Simulation summary

Compound; Symmetry; Case; Functional; Remark; net magnetic moment μ [μB per atom]
orthorhombic FeCN2; Cmcm; -; DFT-PBEsol; -; 0.00
trigonal cadmium nickel oxide (Cd2NiO3); P-3m1; parallel spins; DFT-PBEsol; -; 0.33
trigonal chromium vanadium molybdenum nitride (CrVMoN3); P3m1; -; DFT-r2SCAN; -; 0.60
rhombohedral vanadium sulfide (VS2); R3m; at p = 0.5 GPa; HSE06+D3(BJ); -; 0.33
cubic Sc-Hf-Ir-Co compound ScHfIrCo; F-43m; -1% biaxial strain parallel to (110); DFT-r2SCAN; -; 0.26
NpSn3; P4/mmm; +1.5% biaxial strain in the (100) plane; DFT (LDA); -; 0.00
monoclinic Co-Pd-Ni compound Co2Pd2Ni3; Cm; applied [010]–[100] shear of +3%; DFT-r2SCAN; -; 0.96
Co3Sn4; R-3m; on the lattice of Rh3Sn4; DFT-HSE06; -; 0.60
trigonal sodium iridium fluoride (Na2IrF6); P-31m; at p = 5 GPa; r²SCAN+rVV10; -; 0.11
orthorhombic Mn-Fe-Pt-Ni compound MnFePt2Ni4; Pmm2; -1.6% biaxial strain parallel to (001); BEEF-vdW; -; 1.22
tetragonal calcium tungsten manganese phosphide (CaWMnP2); I-4m2; uniaxially strained by +2% along [100]; MVS; -; 0.62
tetragonal Al-Mn-Cu compound Al4MnCu; P4/mmm; in the Ti4MnCu lattice; SCAN+rVV10; -; 0.46
MnBiAsO5; P-1; -; DFT-r2SCAN; -; 0.00
tetragonal nickel gallium germanide (Ni9GaGe2); P4/mmm; -; DFT-PBEsol; -; 0.04
VAu2; Cmcm; -4.5% uniaxial strain along [100]; DFT (LDA); -; 0.00
RuCoNiCu2Al5; Amm2; -; DFT-r2SCAN; -; 0.05
tetragonal Fe-Pt-Co-Ni compound Fe5PtCoNi3; P4mm; -; optB88-vdW; -; 1.68
CaRhF6; R-3; -; DFT (LDA); -; 0.12
MnCo2Pb; Fm-3m; -; WC; -; 1.28
MnF3; Pm-3m; spins ferromagnetic; DFT-r2SCAN; -; 1.00
Ti3Ru; Fm-3m; at 7.5 GPa; AM05; -; 0.00
triclinic C12H10CuN12; P-1; (001) biaxial strain, ε∥ = +1.5%, ε⊥ = 0; PBE0-1/3; -; 0.03
orthorhombic CuSiO3; Pmma; (001) biaxial strain, ε∥ = -2.4%, ε⊥ = 0; rev-vdW-DF2; not the ground state; 0.20
FeV2TeO5; Cm; -; vdW-DF2; -; 0.41
orthorhombic Cr-Ni-Sn compound Cr2NiSn3; Cmmm; -; BEEF-vdW; -; 0.94
monoclinic C16H28CuN2O2; C2/c; (100) biaxial strain, ε∥ = -2.25%, ε⊥ = 0; vdW-DF-cx; -; 0.02
cubic Ti-Os-Fe-Al compound TiOsFeAl; F-43m; -; PBEsol+SOC; -; 0.19
tetragonal Nd2S2Te; I4/mmm; -; DFT-PBEsol; -; 1.20
RbBiV2O6; I-42m; -; DFT-HSE06; -; 0.20
orthorhombic zirconium iron osmium boride (ZrFeOs2B2); Cmmm; spin spiral with a rotation angle of 120°; DFT (LDA); -; 0.00
tetragonal Ni-Al compound Ni7Al; I4/mmm; -; MS0; -; 0.54
rhombohedral hafnium titanium chromium nitride (HfTi2Cr2N5); R-3m; -; BEEF-vdW; not the ground state; 0.43